First-principles data

BiRh4Sn (space group Pmn21), (120) slab
functional: RPBE
RPBE-calculated oxygen adsorption energy ΔE_O*: 0.98 eV
CO adsorption energy (RPBE): -1.75 eV
RPBE-calculated ΔE_ads(O) − ΔE_ads(CO): 2.74 eV

CsRbPt (space group P63/mmc)
functional: r2SCAN+rVV10
modulus of rigidity (G): 10 GPa
Young's modulus: 26 GPa